Simulation summary

PdCo2Sn2 (Pmma, no. 51) / PBEsol / formation energy -0.26 eV per atom
Hg2Zn3Se2STe2 (P1, no. 1), P1 order with 54% unlike pairs / PBEsol / formation energy -0.39 eV per atom
antifluorite Mg2Ge / PBEsol / formation energy -0.29 eV per atom [lab value: formation enthalpy = -115 kJ/mol (CaF2 type (C1), 298 K)]
Fe7Co (Pmmm, no. 47) / rVV10 / formation energy -0.01 eV per atom
Cd4La3LuPd8 (R-3m, no. 166) / MS-B86bl / formation energy -0.65 eV per atom
LiAlS2 (R3m, no. 160) / PBEsol / formation energy -1.24 eV per atom
Y3RhPd2Ga3 (P-62m, no. 189) / PET-OMAD-S (machine-learned potential) / formation energy -0.90 eV per atom
K3Au2Br5 (I4/mmm) / r2SCAN / formation energy -1.13 eV per atom
BaPdS2O (Cmcm, no. 63) / r2SCAN+D3(BJ)-ATM / formation energy -1.26 eV per atom
Li2CdGeSe2Te2 (Aem2, no. 39) / r2SCAN / formation energy -0.64 eV per atom
WSn4C5 (P3m1, no. 156) / PBEsol / formation energy 0.83 eV per atom
Sc3As2Te (P-3m1, no. 164) / r2SCAN / formation energy -1.57 eV per atom